DFT (r2SCAN) gives Li6PN (P-3m1) (2 + 2 superlattice) a direction-averaged hole mass mh (harmonic mean) of 0.639 m_e.

TPSS predicts that TaIrSi (F-43m, #216) (-2.25% biaxial strain parallel to (001), zero out-of-plane strain) has an E_strain of 28.22 meV/atom and an average in-plane stress (tensile positive) of -12.17 GPa.

WC gives Mn2Fe (C2/c, #15) a density of states within about 0.2 eV of the Fermi energy of 1.084 states/eV per atom.

LAK gives MgCd4S2Se3 (Imm2) (remark: doubtful: it includes the strain energy of another functional's geometry) a heat of formation of -0.99 eV per atom.